First-principles data

Q: What does DFT-r2SCAN give for CaPdAlSi2 in I-4m2?
A: The lattice constant a is 4.081 Å and the lattice constant c is 10.53 Å.

Task: estimate the DFT-r2SCAN result for Ta2AlC in R3m.
Answer: lattice constant a 3.068 Å, lattice constant c 21.01 Å, density 11.66 g/cm³, mean distance to the nearest neighbour 2.341 Å and shortest distance between two atoms 2.173 Å
Measurements on Ta2AlC (P63/mmc) find a density of 11.46 g/cm³.

Task: estimate the DFT-r2SCAN result for a substitutional Te impurity at the At site (site 1 of 4) in At3Cd in C2, No. 5 (substituted fraction x = 1/24).
Answer: lattice constant a 13.03 Å, lattice constant b 7.211 Å, lattice constant c 9.053 Å, mean distance from the doped site to its 2 nearest neighbours 2.788 Å and change in volume per atom -2.770 %

Task: estimate the DFT-r2SCAN result for a substitutional In impurity at the Si site in wurtzite-derived N2SiZn (substituted fraction x = 1/8).
Answer: lattice constant a 5.315 Å, lattice constant b 6.305 Å, lattice constant c 5.094 Å, mean distance from the doped site to its 4 nearest neighbours 2.079 Å and change in volume per atom 3.853 %